First-principles data

1. orthorhombic lithium orthothiostannate, conduction electrons: HSE06 + spin-orbit coupling Seebeck coefficient at 300 K and a carrier concentration of 1e+18 cm⁻³ -578 μV K⁻¹, Seebeck coefficient at 300 K and a carrier concentration of 1e+19 cm⁻³ -385 μV K⁻¹, Seebeck coefficient at 300 K and a carrier concentration of 1e+20 cm⁻³ -213 μV K⁻¹, Seebeck coefficient at 300 K and a carrier concentration of 1e+21 cm⁻³ -59 μV K⁻¹
2. SrCuInS3 (P21/m), electrons: HSE06 + spin-orbit coupling Seebeck coefficient at 300 K and a carrier concentration of 1e+18 cm⁻³ -320 μV K⁻¹, Seebeck coefficient at 300 K and a carrier concentration of 1e+19 cm⁻³ -144 μV K⁻¹, Seebeck coefficient at 300 K and a carrier concentration of 1e+20 cm⁻³ -55 μV K⁻¹, Seebeck coefficient at 300 K and a carrier concentration of 1e+21 cm⁻³ -46 μV K⁻¹
3. silver yttrium double molybdate (YAgMo2O8) (C2/m), conduction electrons: HSE06 + spin-orbit coupling Seebeck coefficient at 300 K and a carrier concentration of 1e+18 cm⁻³ -644 μV K⁻¹, Seebeck coefficient at 300 K and a carrier concentration of 1e+19 cm⁻³ -447 μV K⁻¹, Seebeck coefficient at 300 K and a carrier concentration of 1e+20 cm⁻³ -259 μV K⁻¹, Seebeck coefficient at 300 K and a carrier concentration of 1e+21 cm⁻³ -102 μV K⁻¹
4. MoNiP8 (P-31c), p-type carriers: r²SCAN + spin-orbit coupling (remark: The undoped crystal's own electrons and holes change the coefficient by 10 μV/K or more up to 10²¹ per cm³ at 300 K, up to 10²¹ at 600 K and up to 10²¹ at 900 K, and the second set's often at heavier doping and lower temperature too. Those values hang on the overlap, and on giving electrons and holes the same relaxation time. r2SCAN can close a real gap. HSE06 gives these bands no gap) Seebeck coefficient at 300 K and a carrier concentration of 1e+18 cm⁻³ 10 μV K⁻¹, Seebeck coefficient at 300 K and a carrier concentration of 1e+19 cm⁻³ 11 μV K⁻¹, Seebeck coefficient at 300 K and a carrier concentration of 1e+20 cm⁻³ 17 μV K⁻¹, Seebeck coefficient at 300 K and a carrier concentration of 1e+21 cm⁻³ 36 μV K⁻¹